Simulation summary

| compound | case | theory | remark | vapour-phase mole fraction at the temperature where the vapour pressure reaches 1 Torr |
|---|---|---|---|---|
| gaseous Zn2(C6H12NS2)4 in the saturated vapor over solid Zn2(C6H12NS2)4 (C6H12NS2 has SMILES CCN(C(=S)[S-])C(C)C) | molecular crystal, SG P21/c, 2 f.u./primitive cell | rev-vdW-DF2 | this method missed its lab check on differences between like compounds; melting and decomposition are ignored; this method overstates metal-organics' vapor pressures, on average over tenfold; this functional's sublimation energies depend on the pseudopotentials | 1.2e-07 |
| gaseous ZnC9H21NO in the saturated vapor over solid Zn2(C7H16NO)2(Et)2 (C7H16NO has SMILES CN(C)CCC(C)(C)[O-]) | molecular crystal, SG P21/c, 2 f.u./primitive cell | r2SCAN-D4//rev-vdW-DF2 | the same calculation in rev-vdW-DF2 missed its lab check on differences between like compounds; melting and decomposition are ignored; this method overstates metal-organics' vapor pressures, on average over tenfold | 1.1e-06 |
| gaseous Cu3(C5HF6N2)3 in the saturated vapor over solid Cu3(C5HF6N2)3 (C5HF6N2 has SMILES FC(F)(F)c1cc(C(F)(F)F)[n-]n1) | molecular crystal, SG P$\bar{1}$, 2 f.u./primitive cell | r2SCAN-D4//rev-vdW-DF2 | the same calculation in rev-vdW-DF2 missed its lab check on differences between like compounds; melting and decomposition are ignored; this method overstates metal-organics' vapor pressures, on average over tenfold; a very soft mode may overstate the entropy and pressure | 1 |
| gaseous W2F8S2 in the saturated vapor over solid WSF4 | chain structure, space group Pca21, 8 formula units per primitive cell | r2SCAN+rVV10//rev-vdW-DF2 | the same calculation in rev-vdW-DF2 missed its lab check on differences between like compounds; melting and decomposition are ignored | 0.0026 |
| gaseous Cr2F4O4 in the saturated vapor over solid CrO2F2 | sheet structure in P21/c, primitive cell of 4 formula units | PBE0-D4//rev-vdW-DF2 | the same calculation in rev-vdW-DF2 missed its lab check on differences between like compounds; melting and decomposition are ignored; the volume may be wrong, to judge by measurements; the crystal's bond lengths may be wrong, to judge by measurements | 5.6e-28 |
| gaseous MgC11H21NO3 in the saturated vapor over solid Mg2(dmamp)2(acac)2 | crystalline molecular solid, P$\bar{1}$ symmetry, primitive-cell Z = 1 | rev-vdW-DF2 | this method missed its lab check on differences between like compounds; melting and decomposition are ignored; this method overstates metal-organics' vapor pressures, on average over tenfold; this functional's sublimation energies depend on the pseudopotentials | 5.7e-07 |
| gaseous HfCl4 in the saturated vapor over solid HfCl4 | one-dimensional polymer, space group P2/c, primitive-cell Z = 2 | PBE0-D4//rev-vdW-DF2 | the same calculation in rev-vdW-DF2 missed its lab check on differences between like compounds; melting and decomposition are ignored | 1 |
| gaseous AlC4H13N2 in the saturated vapor over solid Al2(C2H7N2)2(Me)4 (C2H7N2 has SMILES CN(C)[NH-]) | molecular solid, space group P$\bar{1}$, 1 formula unit in the primitive cell, assumed isostructural with the gallium analog | r2SCAN+rVV10//rev-vdW-DF2 | the same calculation in rev-vdW-DF2 missed its lab check on differences between like compounds; melting and decomposition are ignored; a very soft mode may overstate the entropy and pressure | 2.8e-09 |
| gaseous In2(C6H12NO)2(Me)4 in the saturated vapor over solid In2(C6H12NO)2(Me)4 (C6H12NO has SMILES CC([O-])=NC(C)(C)C) | molecular crystal, space group P-1, hypothetical packing copied from the Al analogue | r2SCAN+rVV10//rev-vdW-DF2 | the same calculation in rev-vdW-DF2 missed its lab check on differences between like compounds; melting and decomposition are ignored | 0.50 |
| gaseous Al2(OSiMe3)2Cl4 in the saturated vapor over solid Al2(OSiMe3)2Cl4 | molecular crystal, space group P21/c, 2 formula units per primitive cell | r2SCAN+rVV10//rev-vdW-DF2 | the same calculation in rev-vdW-DF2 missed its lab check on differences between like compounds; melting and decomposition are ignored | 1 |
| gaseous ZnC10H23NO in the saturated vapor over solid Zn2(C8H18NO)2(Et)2 (C8H18NO has SMILES CC(CC(C)(C)[O-])N(C)C) | crystalline molecular solid, P$\bar{1}$ symmetry, primitive-cell Z = 1 | r2SCAN-D4//rev-vdW-DF2 | the same calculation in rev-vdW-DF2 missed its lab check on differences between like compounds; melting and decomposition are ignored; this method overstates metal-organics' vapor pressures, on average over tenfold | 8.8e-05 |
| gaseous NbOCl3 in the saturated vapor over solid NbOCl3 | chain structure, space group P-421m, 4 formula units per primitive cell | PBE0-D4//rev-vdW-DF2 | the same calculation in rev-vdW-DF2 missed its lab check on differences between like compounds; melting and decomposition are ignored; the crystal's vibrations may need more k-points | 1 |